Calculated properties

Compound & Symmetry & Functional & VB1–VB2 splitting [eV] \\
\hline
orthorhombic CuLaSrTe$_2$S & Cmcm & r2SCAN+rVV10 & 0.00 \\
rhombohedral NbCu$_3$SeS$_3$ & R3m & DFT-r2SCAN & 0.00 \\
Sr(IO3)2 & P-1 & DFT-r2SCAN & 0.02 \\
orthorhombic lithium silver copper oxide LiAgCu$_2$O$_2$ & Ibam & DFT-r2SCAN & 0.10 \\
rock-salt rubidium chloride & - & r2SCAN+rVV10 & 0.00 \\
Dy3SbO3 & C2/m & DFT-r2SCAN & 0.06 \\
KPdCl3 & C2/m & r2SCAN+rVV10 & 0.03 \\
monoclinic barium gold mercury hydride Ba$_2$Au$_2$HgH$_6$ & C2/m & DFT-r2SCAN & 0.58 \\